compound  space group  system  method  density of states within about 0.4 eV of the Fermi level [states/eV per atom]
tetragonal CaNi₂SiAs  I4mm, #107  -  r²SCAN+SOC  0.594
orthorhombic intermetallic MgZn₃Ga₂  Immm, #71  calcium-for-magnesium substitution (Ca_Mg), 1-in-6 replacement  DFT-HSE06  0.234